Compound	Symmetry	Case	Functional	Remark	Energy of formation [eV/atom]
ordered ZnS$_{0.5}$Se$_{0.5}$	R3m, no. 160	-	PBE	-	-0.76
ordered Si$_{0.5}$Ge$_{0.5}$O$_2$	P6$_3$mc, no. 186	-	LDA	-	-2.21
Co2 Si2 Ti1 V1	P2$_1$/m, no. 11	-	PBE	-	-0.70
Ag1 Br2 Cl4 Cs2 In1	I4/mmm, no. 139	-	PBEsol	-	-1.39
SnGe2SeTe2	P3m1	-	PBE	doubtful: it includes the strain energy of another functional's geometry	-0.19
C1 Ru2 Si1	P2$_1$, no. 4	-	PBE	doubtful: it includes the strain energy of another functional's geometry	0.14
HfGe2SiO8	Cmmm	-	PBEsol	-	-2.42
Ge1 Si5	Imm2, no. 44	-	r2SCAN	-	0.01
Cu5Zn2	C2/m	-	PET-OMat-S (machine-learned potential)	-	-0.05
Al1 Ga1 O3	R3m, no. 160	two-dimensional (2D) nanosheet, 1 monolayer	r2SCAN+D3(BJ)	doubtful: it includes the strain energy of another functional's geometry	-2.51
In3Al2P5	R3m	-	PBEsol	-	-0.32
Sc4AlInN6	C2/m	-	LDA	doubtful: it includes the strain energy of another functional's geometry	-1.80